DFT results

| Compound | Space group | System | Functional | Result |
|---|---|---|---|---|
| InTa3N6 | No. 57 | - | r2SCAN | volumetric mass density 9.81 g cm⁻³; formation energy with respect to competing phases 285 meV per atom; atomisation energy per atom 6.25 eV atom⁻¹; DOS(EF) 0.12 per eV per atom |
| D03 Fe3Ni | - | (111) surface plane | r2SCAN | E_surf 2.59 J m-2 |
| VCr2Cu | Cmme | - | r2SCAN | enthalpy of formation 0.04 eV atom⁻¹ |
| MnFe3In4O12 | No. 15 | - | r2SCAN+U+rVV10 | computed direct band gap 1.55 eV |
| NaCoO2 | Pna21 | (100) surface | r2SCAN | E_surf 0.62 J m-2 |
| BaAu2(AsO4)2 | No. 2 | - | r2SCAN | incompressibility 46 GPa |
| NaSrP | P4/nmm | - | r2SCAN | G 28 GPa; elastic modulus 69 GPa |
| Sr3Cu2WO9 | No. 164 | - | r2SCAN+U | incompressibility 157 GPa |